Simulation summary

Calculations on a nearest-neighbor V(O)–Cu(Zn) pair in ZnO (charge 0, spin 1/2, about Cs symmetry, nucleus: Zn with 4 O at 1.96 to 2.00 Å, 3.19 Å from the atom with the most spin) with PBEsol on HSE06 geometries (remark: this charge is never the stable one; not a gapped ground state in this method) yield a quadrupole coupling eQVzz/h of ⁶⁷Zn of 3.31 MHz and a net spin on the atom (in its Voronoi cell) of 0.005 electrons.